First-principles data

compound, case, theory, result
gaseous Ti(NEtMe)4, name: tetrakis(ethylmethylamido)titanium, ωB97X-D3(BJ), vibrational zero-point energy 12.071 eV
gaseous PtH⁻, "singlet, anion of: platinum monohydride", ωB97X-D3(BJ), vibrational zero-point energy 0.145 eV; ωe 2339 cm^-1
gaseous Sn(SiH3)2, name: bis(silyl)tin, ωB97X-D3(BJ), vibrational zero-point energy 1.330 eV
gaseous GeH3(NHMe), name: (methylamino)germane, ωB97X-D3(BJ), vibrational zero-point energy 2.125 eV